According to DD-PBE0 on HSE06 geometries, B on Mg's site next to Sc on Mg's site in MgO [Fm-3m] (charge -1, spin 1/2, about Cs symmetry, nucleus: Mg with 6 O at 2.01 to 2.40 Å and 1 B at 2.33 Å, 2.33 Å from the atom with the most spin, mean of 2 alike) (remark: the isotropic part lacks core polarization) has an isotropic HFCC of magnesium-25 of -6.07 MHz and a b(²⁵Mg) = (A∥ − a)/2 of -0.68 MHz.
At the PBEsol ΔSCF on r2SCAN+rVV10 geometries level, an I atom (bonded to Ti, and to Ru of the surface; one of 2 alike) of intact adsorbed TiI4 on clean Ru(0001) (surface concentration Γ = 0.99 nm⁻²) (remark: not checked against measurements; partly dissociated, with a bond stretched by over 18%; at best metastable, as a reacted form is lower) shows a core-level I 3d5/2 binding-energy shift (relative to I bonded to Ti in gaseous titanium tetraiodide, after adding the adsorbate-free surface's work function) of -1.33 eV.
At the LAK on r2SCAN geometries level, an O atom (bonded to 1 In and 2 Ga; to 2 Ga and 1 Zn without the defect; 2.61 Å from the defect) at an O vacancy holding two H (charge 0; as two H on metals; the missing O was bonded to 2 In, 1 Ga and 1 Zn; nearest metals In at 2.0 Å, Ga at 2.3 Å, Zn at 2.6 Å, In at 2.6 Å and Zn at 3.5 Å) in underdense amorphous InGaZnO4 of density 4.75 g/cm³ (remark: such values missed their lab check; a learned potential made the glass; includes a lasting rearrangement of the glass) shows a ¹⁷O quadrupole coupling C_Q (eQV_zz/h) of 4.86 MHz.
According to DFT-LDA, monoclinic (P21/c) ZrO2 with Sr on 6.25% of the cation sites and W on 6.25% of the cation sites (stress-free, one quasi-random Zr28Sr2W2O64 cell) (remark: not checked against measurements) has a shortest axis of the pseudocubic unit cell of 5.105 Å, a pseudocubic lattice parameter b_pc, with a_pc ≤ b_pc ≤ c_pc of 5.208 Å and a longest pseudocubic lattice parameter of 5.234 Å.
According to r2SCAN meta-GGA, a Zn atom (with a share of the trapped electrons; neighbours O at 1.97, 1.98 and 2.19 Å; nearest metal In at 2.62 Å; 2.77 Å from the defect) at interstitial H (charge -1; as a hydroxyl; nearest metals Zn at 2.4 Å, Ga at 2.4 Å, In at 2.7 Å, Zn at 2.8 Å and Zn at 2.8 Å) in amorphous indium gallium zinc oxide with an atomic ratio of In:Ga:Zn = 1:3:2 (remark: not checked against measurements; a learned potential made the glass; metals trap two of the electrons, and in HSE06 such forms are almost never as stable as charge +1; without the cell's charged background, about 0.2 eV higher per unit of positive charge; with the core hole its sign may differ) has a ΔE_B(Zn 1s, initial state) with respect to the pristine-film Zn average of 0.66 eV and a Zn 1s binding energy shift in the initial-state approximation, relative to the same atom without the defect of 0.48 eV.
At the r2SCAN+rVV10 level, a lone Ta ad-atom directly on InP(110), with no layer in between (remark: this method missed its lab check on barriers; a lower site may have been missed; the adatom is metastable, as it's lower once it enters or rearranges the surface; it may sink or react before it hops; it lies within the top layers, so is no ordinary adatom) shows a hopping barrier along the easiest diffusion direction of 1.756 eV.
According to LDA on r2SCAN+rVV10 geometries, a free-standing (001) film of 6 cation layers cut from tetragonal (P42/nmc) HfO2 (indexed on a 3.6 × 3.6 × 5.2 Å cell, with 1 × (O replaced by 2 F) on each face per 25 Å² cell) (remark: not checked against measurements; the film left that phase as it relaxed, and what it became depends on the search; the bare film is only metastable) has a ΔE_rxn per O exchanged for 2 F (clean-slab reference, HF consumed, H2O formed, negative if favored) of -3.233 eV.
At the ωB97X-D3(BJ) level, ZrCl3F + HF → ZrCl2F2 + HCl (gas-phase protonolysis) shows a reacting Zr-Cl bond length in reactant 1 of 2.32 Å, a Mayer's bond order for the reacting zirconium-chlorine bond in the first-listed reactant of 1.09, a Hirshfeld charge q_Zr in reactant 1 of 0.74 e, a d(H–F) of the reacting bond in the second reactant of 0.93 Å and a Mayer bond order (MBO) of the reactive H–F bond in the second reactant of 0.97.
At the r2SCAN ΔSCF on r2SCAN+rVV10 geometries level, a C atom (in C4H10Ga; bonded to 2 H, C and Ga; C-C 1.53 Å, C-Ga 1.97 Å) of the adsorbed product of the step O-H* + GaEt3 → O-GaEt2* + C2H6 on bixbyite-phase In2O3(111) after hydroxylation, with 3.4 OH/nm² in bridging positions (surface concentration Γ = 0.56 nm⁻²) (remark: not checked against measurements; the product may have lower forms) shows a C 1s chemical shift relative to C bonded to 2 H, C and Ga in gas-phase Ga(C2H5)3 of -1.73 eV, a ΔBE_initial(C 1s) vs C bonded to 2 H, C and Ga in gas-phase GaEt3 of -0.74 eV and a final-state (screening) part of the C 1s shift (relative to C bonded to 2 H, C and Ga in gaseous GaEt3) of -0.99 eV.
At the PBE0-D3(BJ)/SMD//B3LYP-D4 level, the aqueous cleavage of the Si-Si bond of SiH3-SiH3 (a cluster model of silicon) by HF (1 further explicit water, etchant at 1 mol/L, direct path with no adduct) (remark: this method missed its lab check; a structure keeps a stray imaginary mode) shows a ΔG_TS vs. isolated reactants (Si–F formation + Si–Si scission + 2 H transfers, T = 25 °C) of 149.0 kJ/mol.
According to DD-PBE0, H_i defect in amorphous In-Sn oxide, cation ratio In:Sn = 5:1 (remark: a learned potential made the glass; not checked against measurements) has a σ[ε(+1/-1)] across samples (lowest-energy site for each q, only the hydride for q = -1) of 0.12 eV.
According to r2SCAN meta-GGA, an O atom (bonded to 1 In and 2 Ga; 3.76 Å from the defect) at an O vacancy holding one H (charge -1; as H on metal; the missing O was bonded to 2 In and 2 Ga; nearest metals In at 1.8 Å, Ga at 2.0 Å, In at 2.1 Å, Ga at 2.5 Å and Ga at 3.7 Å) in amorphous In-Ga oxide (In:Ga = 1:2) (remark: such values missed their lab check; a learned potential made the glass; metals trap two of the electrons, and in HSE06 such forms are almost never as stable as charge +1) has a ¹⁷O quadrupole coupling C_Q (eQV_zz/h) of 5.27 MHz and a η_Q of 0.43.